| formula | case | theory | remark | transition-state energy relative to that on the clean surface, both referenced to the gas phase [eV] |
|---|---|---|---|---|
| the reaction MoOCl4* + B* → MoOCl3* + BCl* on Mo(321) precovered with 16.2 B per nm² | 1.11 nm² cell | RPBE//rev-vdW-DF2 | the surface itself rearranges; the search may have missed a lower arrangement of the layer; the clean surface's value is doubtful | 2.42 |